Computed values

reaction Rh(EtCp)(chd)(g) + 69/2 O3(g) → Rh(s) + 13 CO2(g) + 69/2 O2(g) + 17/2 H2O(g), chd: 1,3-cyclohexadiene
functional: CCSD(T) with measured sublimation enthalpies
heat of reaction at 298 K (ΔH): -129.67 eV

three-coordinated Si bonded to one Ge, one O and one Si near the interface of HfO₂/SiO₂ on Si₀.₅Ge₀.₅(001) biaxially strained to Si, 0.4 Å into the Si0.5Ge0.5 from interface 4, the lower (001) face of Si0.5Ge0.5 against SiO2, total charge 0, reaction: Si• + HF → Si-F + H
functional: r2SCAN+rVV10
remark: one path at one site in one model; not checked against measurements
E(separated products) − E(separated reactants): -0.41 eV

reaction Ru(CH2CHCHCH2)(PhEt)* → Ru(CH2CHCCH2)(PhEt)* + H* on Ru(10-15) precovered with 5.9 CO per nm², 1.69 nm² cell, PhEt: ethylbenzene
functional: harmonic transition-state theory on r2SCAN+rVV10//rev-vdW-DF2
remark: the same calculation in rev-vdW-DF2 missed its lab check on clean surfaces' barriers; an adsorbed state may be short-lived; may be too fast, as any rise to the separated fragments isn't counted
log10 of the forward rate constant in s⁻¹ at 200 °C: 6.7
log10 of the forward rate constant in s⁻¹ at 300 °C: 7.8
log10 of the forward rate constant in s⁻¹ at 400 °C: 8.5

amorphous In-Ga oxide (In:Ga = 1:1), O atom (bonded to 2 In and 2 Ga; to 1 In and 2 Ga without the defect; 2.90 Å from the defect) at interstitial H (charge -1; as a hydroxyl; nearest metals Ga at 2.4 Å, Ga at 2.6 Å, Ga at 2.6 Å, In at 2.7 Å and In at 3.4 Å)
functional: LAK on r2SCAN geometries
remark: such values missed their lab check; a learned potential made the glass; metals trap two of the electrons, and in HSE06 such forms are almost never as stable as charge +1
¹⁷O quadrupole coupling constant (C_Q): -3.14 MHz

clean GaAs(110) surface, etch step *AsH2 + *AsH → *As + AsH3(g) (AsH3 forming from AsH2 and a neighbouring AsH; once the site has reacted with 3 HF), simulation cell of 1.35 nm²
functional: r2SCAN+rVV10
remark: not checked against measurements; other bonds change too; the initial surface may have a lower form; the reference surface relaxed to a lower form
reaction energy (to the separated products, at the best site found): 1.23 eV

4H-SiC (P63mc) with a substitutional Ti concentration of 1.3×10²¹/cm³ (2.78% of Si lattice sites), charge-neutral periodic doping, quasicubic site bonded to 4 carbon atoms, cell fixed to the undoped r2SCAN lattice, dopant site symmetry 3m, no spin-orbit interaction
functional: TASK on r2SCAN geometries
remark: not checked against measurements; another form is close in energy, and other methods may prefer it
ΔEC on doping, lowest sublevel of the split edge: -0.203 eV
unfolded spectral weight of the lowest component of the split conduction band minimum: 55 %
shift of the second-lowest split CBM level upon doping: 0.085 eV
Bloch spectral weight of the next-to-lowest level of the split CB edge: 11 %
shift ΔE of the third-lowest CBM-derived level upon doping: 0.216 eV
spectral weight of the third-lowest CBM-derived level: 25 %

the aqueous cleavage of the Si-O bond of Si(OH)3-OGe(OH)3 (a cluster model of SiGe's oxide) by H2PO4⁻, 3 further explicit waters, etchant at 1 mol/L, associative path
functional: r2SCAN-D4/SMD//B3LYP-D4
remark: this method missed its lab check
Gibbs free energy barrier at 25 °C (largest rise from the reactants or any preceding minimum): 57.0 kJ mol⁻¹
log10 of the Eyring rate constant per bond (s⁻¹) at 25 °C and 1 M etchant: 2.8

HfO₂(-111) (monoclinic, chlorinated surface, 9.2 Cl/nm²), reaction Hf(OH)3* + Cl* + H2O(g) → Hf(OH)4* + HCl(g) at a top Hf atom (originally bonded to 4 O and 3 Cl), surface area of 1.31 nm² per cell
functional: rev-vdW-DF2//r2SCAN+rVV10
remark: not checked against measurements; a state may be metastable; includes the strain of a crowded layer; may include a rearrangement of the surface
ΔE_uptake of the ligand: -0.18 eV